{"formula": "Si0.5Ge0.5 grown pseudomorphically on Si(001)", "case": "Ge atom (bonded to 1 Si at 2.42 Å and 2 Ge at 2.48 to 2.53 Å; 2.0 Å from the defect's centre; 1.8 Å into the Si0.5Ge0.5 from the interface) at a Si vacancy (charge -2; 0.7 Å into the Si0.5Ge0.5 from the interface) in a stack", "xc": "PBEsol ΔSCF on HSE06 geometries", "remark": "atoms' shifts narrowly missed their lab check; one small model of the interface", "final-state contribution to the Ge 2p binding-energy shift relative to the mean line inside defect-free Si0.5Ge0.5 [eV]": -0.10}